Calculations on Al-substituting Mo at the [001] symmetric tilt Σ5 (310) grain boundary in CsCl-type IrAl (solute coverage of one atom per 0.85 nm²) with DFT (PBEsol) (remark: not checked against measurements) yield a change in Griffith work of interfacial separation per solute atom (Rice-Wang, negative if embrittling), solute at the energetically preferred site on either fracture surface of 0.49 eV.